Bi6Y5Ca in C2/m by r2SCAN+rVV10 => E_form -1.09 eV/atom
Sn3Rh2Zr3 in P-62m by DFT (r2SCAN) => E_form -0.69 eV/atom
Er2OS2 in P2_1/c by DFT (r2SCAN) => E_form -2.98 eV/atom
La6Fe9Al5 in I4/mcm by DFT (r2SCAN) => E_form -0.20 eV/atom
In3HoDy2Te6 in C2/m by r2SCAN+rVV10 => E_form -1.13 eV/atom
Sn2MgSe4 in C2 by r2SCAN+rVV10 => E_form -0.62 eV/atom
WTa3 in R-3m by DFT (r2SCAN) => E_form -0.03 eV/atom
Zn11Ir2 in I-43m by DFT (r2SCAN) => E_form -0.23 eV/atom